Computed values

[r²SCAN ΔSCF with a full core hole] +0.5%-strained surface with H3CO–Si(O)(O)–Si–NH2 dimers: O 1s shift = 0.34 eV, Si 2p shift of the left atom = 2.56 eV
[VASP (PBE, initial state)] HO–Si–Si(O)–SH dimers at +0.5% strain: O 1s shift = -0.19 eV, Si 2p shift of the right atom = 0.50 eV